Simulation summary

* MnAmTeO₆ (C2/c, No. 15): r²SCAN+U heat of formation -2.10 eV per atom
* Ba₂MgAl₂ (C2/m, No. 12): r²SCAN Mg-site Vzz 0.62 ×10²¹ V/m², Mg-site field-gradient asymmetry parameter 0.18, abs(CQ) for Mg 3.00 MHz, Mg NQR frequency ν_NQR (highest line) 0.893 MHz
* SrNiRhSn₂ (P4/nmm, No. 129): r²SCAN G 41.2 GPa, E-modulus 107 GPa, Poisson ratio (ν) 0.30, crystallographic density Dx 7.60 g/cc, B 89.0 GPa, elastic anisotropy (universal index) 0.14
* InRuI₆ (C2, No. 5): HSE06 magnitude of the largest Ru magnetic moment within atomic spheres 0.81 Bohr magnetons